NaTlIn2ICl3 in Pm / HSE06 hybrid DFT / calculated direct gap E_g,dir 2.833 eV
NbRuCoPt in Pmmm, -1.5% biaxial strain in the (001) plane / PET-OMat-S (machine-learned potential) / strain energy per atom 8.854 meV atom⁻¹ / average in-plane stress (tensile positive) -6.770 GPa
BaIrIn2 in Cmcm, +0.5% biaxial strain in the (001) plane / r2SCAN meta-GGA / D(E) averaged from about 0.2 eV below to about 0.2 eV above E_F 0.481 states/eV per atom
ScTaN2O in P4mm / HSE06 hybrid DFT / ΔE_f -1.86 eV atom⁻¹
Pd2NiSi2 in P3m1 / PBEsol+DMFT / largest long-lived d-shell local moment in the paramagnetic state 0.573 μ_B / max. instantaneous d moment 1.034 μ_B / quasiparticle mass renormalization 1.714
Ti6ZnSn in P4/mmm / SOGGA (remark: doubtful: it includes the strain energy of another functional's geometry) / ΔE_f -0.24 eV atom⁻¹
ScGeTe4 in Cmc21, at 6 GPa / rev-vdW-DF2 / D(E) averaged from about 0.4 eV below to about 0.4 eV above E_F 0.403 states/eV per atom
NbAsO5 (niobyl arsenate) in P4/nmm / LDA+U / calculated band gap 3.41 eV